Simulation summary

1. monoclinic InGa₃Al₂P₄As₂ (Cm): r²SCAN avg. distance from Ga to its 4 NNs 2.413 Å, avg. distance from In to its 4 NNs 2.538 Å
2. rhombohedral AuRhS₂ (R3̄m): HSE06 lowest zone-center optical phonon frequency (negative if imaginary) 86.44 cm⁻¹
3. monoclinic ZrWSe₄ (P2/m): LDA volume per atom 21 Å^3/atom
4. CsBiSTe (R3m): r2SCAN+SOC volume per atom 36 Å^3/atom